First-principles data

Within DFT-LDA, CuO in P42/mmc is found to have a D(E) averaged from about 0.2 eV below to about 0.2 eV above E_F of 0.547 states/eV per atom and a mean Fermi speed of 3.068 10⁵ m/s.
Al3CuLa3Si2 in P-62m was studied in DFT-LDA, where its D(E) averaged from about 0.2 eV below to about 0.2 eV above E_F equals 0.518 states/eV per atom.
Within rev-vdW-DF2, CuGaSn in F-43m is found to have a D(E) averaged from about 0.2 eV below to about 0.2 eV above E_F of 0.375 states/eV per atom and a mean Fermi speed of 11.82 10⁵ m/s.
Within SCAN, Ba2NiO6Sb in Fm-3m is found to have a D(E) averaged from about 0.2 eV below to about 0.2 eV above E_F of 0.163 states/eV per atom.
Within r2SCAN meta-GGA, hcp Au in P63/mmc is found to have a D(E) averaged from about 0.2 eV below to about 0.2 eV above E_F of 0.278 states/eV per atom.
Within DFT (PBEsol), AlLa in Pm-3m (on the lattice of MgLa) is found to have a D(E) averaged from about 0.2 eV below to about 0.2 eV above E_F of 0.456 states/eV per atom, a mean Fermi speed of 4.460 10⁵ m/s, a Drude plasma energy ħω_p averaged over directions of 3.048 eV and a ρ_0λ averaged over transport directions of 31.95 10⁻¹⁶ Ω m².
Within DFT (PBEsol), AgCoRu in I4mm is found to have a D(E) averaged from about 0.2 eV below to about 0.2 eV above E_F of 1.136 states/eV per atom, a mean Fermi speed of 2.801 10⁵ m/s, a spin polarization ratio near the Fermi energy of -5.63 %, a G_H of 94.06 GPa, a Hill-averaged Young's modulus of 244.2 GPa and an elastic constant C11 of 387.1 GPa.
GeMn2Pt in P4/mmm was studied in r2SCAN meta-GGA, where its D(E) averaged from about 0.2 eV below to about 0.2 eV above E_F equals 0.515 states/eV per atom, its mean Fermi speed equals 4.989 10⁵ m/s, its spin polarization ratio near the Fermi energy equals 13.19 % and its highest spin magnetic moment among all atomic sites equals 3.986 μB.